Calculated properties

PBEsol on r2SCAN geometries predicts that substitutional Ir on the Mo site in amorphous MoN (mean over sites) (remark: not checked against measurements; a learned potential made the glass; only 2 sites gave a value; sites were chosen for an easy hop of the host's atom) has a binding energy with an adjacent molybdenum vacancy, positive when binding is favorable of 0.35 eV.